First-principles data

1. tetragonal CaAgScF6 (P4_2nm, tetragonal): DFT-r2SCAN (remark: signs depend on the cell's orientation) e15 coefficient 0.00 C/m2, e31 coefficient -0.04 C/m2, e33 coefficient 0.08 C/m2
2. rhombohedral TiP2S6 (R3, rhombohedral): r2SCAN+rVV10 and r2SCAN (remark: signs depend on the cell's orientation) e11 coefficient 0.00 C/m2, e14 coefficient 0.05 C/m2, e15 coefficient 0.04 C/m2, e22 coefficient 0.03 C/m2, e31 coefficient -0.01 C/m2, e33 coefficient 0.01 C/m2